crystal	space group	method	remark	energy of mixing ΔE_mix (reference states: Li₂Cd₂Ag and Li₂Cd₂Ti, both in space group P4/m) [meV per atom]
tetragonal Li₄Cd₄TiAg intermetallic	P4/m	WC	doubtful: it includes the strain energy of another functional's geometry	64.18